r²SCAN+rVV10 gives perovskite CaTiO3 with 2 Bi for Ca and 2 Sc for Ti in 8 formula units (one quasi-random cell, stress-free, space group P1) (remark: not checked against measurements) an average bond length at the Bi sites of 2.389 Å, a shortest bond distance involving bismuth of 2.255 Å, an effective coordination number of Bi of 6.1, a max. Bi displacement from ideal site of 0.40 Å, an average bond length at the Ca sites of 2.459 Å and a shortest bond distance involving calcium of 2.304 Å.